Simulation summary

RuNiGe2 in P21, (001) surface, 9.5 Å film by PBEsol -> mean density of states in a window of roughly ±0.2 eV centred on E_F 0.601 states/eV per atom
MnP-type WP in Pnma, (001) surface, 6.2 Å film by vdW-DF-cx -> mean density of states in a window of roughly ±0.2 eV centred on E_F 0.842 states/eV per atom
AlPdZn in F-43m, cubic, (110) face, 8.3 Å film by PBEsol -> mean density of states in a window of roughly ±0.2 eV centred on E_F 0.390 states/eV per atom
NbSbSe4 in P2/m, monoclinic, 2D sheet, 3 layers by LDA -> mean density of states in a window of roughly ±0.2 eV centred on E_F 0.194 states/eV per atom
rutile vanadium dioxide by r2SCAN -> mean density of states in a window of roughly ±0.2 eV centred on E_F 0.436 states/eV per atom, spin polarisation near the Fermi level 100 %, largest single-site spin moment (m_max) 1.108 μB
Rh2TiW in P4/mmm, tetragonal, (110) face, 3.9 Å film by r2SCAN (remark: doubtful) -> mean density of states in a window of roughly ±0.2 eV centred on E_F 0.520 states/eV per atom
titanium dioxide (TiO2), (100)-oriented film, about 9 Å thick, with Te for the outermost O by PBEsol -> mean density of states in a window of roughly ±0.2 eV centred on E_F 0.427 states/eV per atom
Ti2CN in R-3m by PBE -> mean density of states in a window of roughly ±0.2 eV centred on E_F 0.323 states/eV per atom, Fermi-surface average of v_F 6.138 10⁵ m/s
Ta5Nb in P2/m, (100) surface, 8.5 Å film by PBE -> mean density of states in a window of roughly ±0.2 eV centred on E_F 1.257 states/eV per atom
B2 AlRu in Pm-3m, cubic, (110) face, 10.6 Å film by RPBE -> mean density of states in a window of roughly ±0.2 eV centred on E_F 0.965 states/eV per atom
orthorhombic platinum silicide, (001) face, 11.8 Å film by rev-vdW-DF2 -> mean density of states in a window of roughly ±0.2 eV centred on E_F 0.297 states/eV per atom
ordered Ta0.5Nb0.5C in C2/m, monoclinic, (010) face, 6.3 Å film by r2SCAN -> mean density of states in a window of roughly ±0.2 eV centred on E_F 0.379 states/eV per atom
SnTe8Ti2Zr in P2/m, monoclinic, 2D sheet, 2 layers by LDA -> mean density of states in a window of roughly ±0.2 eV centred on E_F 0.449 states/eV per atom
SrHg in Pm-3m by PBEsol -> mean density of states in a window of roughly ±0.2 eV centred on E_F 0.682 states/eV per atom
niobium dioxide (NbO2) in P6_3/mmc, hexagonal, 2D sheet, 1 layer by LDA (VWN) -> mean density of states in a window of roughly ±0.2 eV centred on E_F 0.776 states/eV per atom
bcc tantalum, (001) face, 21.3 Å film by PBE -> mean density of states in a window of roughly ±0.2 eV centred on E_F 1.113 states/eV per atom